First-principles data

Crystal, Symmetry, Case, Method, Remark, Result
rhombohedral graphite (carbon), -, +0.5% uniaxial deformation along [11-20], rev-vdW-DF2, -, energy relative to the unstrained structure 0.663 meV/atom; uniaxial normal stress (compression negative) 5.036 GPa
KNa2YCl6, R3, -, MVS, doubtful, average electron effective mass 6.52 mₑ